compound & space group & theory & remark & energy of formation [eV/atom] & expt. \\
\hline
rhombohedral In$_2$AsAl$_2$N$_5$ & R3m, No. 160 & PBE+D3 & doubtful: it includes the strain energy of another functional's geometry & -0.23 & - \\
trigonal Mo$_3$RuNi$_2$Si$_3$ & P3m1, No. 156 & PET-OMat-S (machine-learned potential) & - & -0.03 & - \\
rhombohedral CSi$_9$ & R3m, No. 160 & WC & - & 0.19 & - \\
hexagonal Ti$_5$Sn$_3$ & P6$_3$/mcm, No. 193 & MS2 & doubtful: it includes the strain energy of another functional's geometry & -0.43 & - \\
MgAuAl & F-43m & DFT (PBE) & - & -0.44 & - \\
spinel Mg$_2$VO$_4$ & - & DFT-LDA & - & -2.91 & - \\
monoclinic HfSiO$_4$ (hafnium(IV) silicate) & P2$_1$, No. 4 & DFT (PBEsol) & - & -3.12 & HfSiO4 (hafnon (zircon structure), I41/amd): formation enthalpy -2050.6 kJ/mol (298 K, drop solution calorimetry) \\
trigonal TiTaCSn & P3m1, No. 156 & SevenNet-l3i5 (machine-learned potential) & - & 0.48 & - \\
wurtzite gallium monophosphide & - & AM05 & doubtful: it includes the strain energy of another functional's geometry & -0.40 & GaP (cubic, F-43m): formation enthalpy -102.5 kJ/mol (298 K) \\
Ta7WCN5 & Amm2, no. 38 & DFT (PBE) & - & -0.75 & - \\
trigonal In$_3$PAs$_2$ & P3m1, No. 156 & DFT (PBE) & doubtful: it includes the strain energy of another functional's geometry & -0.23 & - \\
cubic MgLiSn & F$\bar{4}$3m, No. 216 & SCAN & - & -0.12 & - \\
Zn3Ge3As4F4 & Imm2 & DFT (PBE) & - & -0.71 & - \\
trigonal PtMoSe$_3$Te & P3m1, No. 156 & PBE+D3(BJ) & - & -0.16 & - \\
RuCoNi2 & C2/m & SevenNet-l3i5 (machine-learned potential) & - & 0.12 & - \\
trigonal Mg$_5$HgS$_3$Te$_3$ & P3m1, No. 156 & DFT (r2SCAN) & - & -1.06 & - \\